First-principles data

When AlInO3 [#62] is calculated with DFT-HSE06, the calculated band gap Eg is 4.1 eV.

We ran DFT-HSE06 on MnYFrSe3 [#63] and found that its calculated band gap Eg is 3.0 eV.